{"formula": "Al2SrAs2(11-20) slab", "sg": "P63/mmc", "case": "d_slab = 4.0 Å", "xc": "vdW-DF2", "ionization energy [eV]": 3.77}
{"formula": "NiFe4(10-11) slab", "sg": "R-3m", "case": "d_slab = 4.2 Å", "xc": "PBEsol", "surface energy [J/m2]": 2.97}